formula, symmetry, system, functional, remark, 3D migration barrier [eV], "highest transition-state energy among the impurity hops, referenced to the ground-state impurity–vacancy complex [eV]"
cubic RuSi, "Pm3̄m, no. 221", "copper diffusing by the vacancy mechanism, on the Ru sublattice, in a pair with one Ru vacancy", r²SCAN, not checked against measurements; an upper bound; activation energies built on it missed their lab check, 3.72, 1.91